amorphous SiO2 with 4.1 OH per nm², reaction O-H* + O-SnCl3* → (O)2SnCl2* + HCl (later ligand exchange; following O-H* + SnCl4 → O-SnCl3* + HCl; the grafted Sn is bonded to one O and one OH of the surface), 1.45 nm² cell / transition-state theory on RPBE//r²SCAN+rVV10 (remark: r2SCAN+rVV10 missed its lab check on barriers; one patch of a glass that a learned potential made) / log10 of the rate constant of crossing the barrier in s⁻¹ (100 °C) 0.9 / log10 of the rate constant of crossing the barrier in s⁻¹ (200 °C) 3.3 / log10 of the rate constant of crossing the barrier in s⁻¹ (300 °C) 4.8 / log10 of the rate constant of crossing the barrier in s⁻¹ (400 °C) 5.9
NH₂/NH-terminated β-Si₃N₄(0001) (6.0 NH₂ nm⁻², 6.0 NH nm⁻²), reaction N-H* + Mn(iPr-amd)2 → N-Mn(iPr-amd)* + HiPr-amd (first ligand exchange; iPr-amd = N,N'-diisopropylacetamidinato), cell cross-section 1.50 nm² parallel to the surface / transition-state theory on r²SCAN+rVV10 (remark: this method missed its lab check on barriers; a higher saddle may lie on the way; the products lie above the transition state) / log10 of the rate constant of crossing the barrier in s⁻¹ (from the adsorbed state, 100 °C) 8.3 / log10 of the rate constant of crossing the barrier in s⁻¹ (from the adsorbed state, 200 °C) 9.2 / log10 of the rate constant of crossing the barrier in s⁻¹ (from the adsorbed state, 300 °C) 9.9 / log10 of the rate constant of crossing the barrier in s⁻¹ (from the adsorbed state, 400 °C) 10.3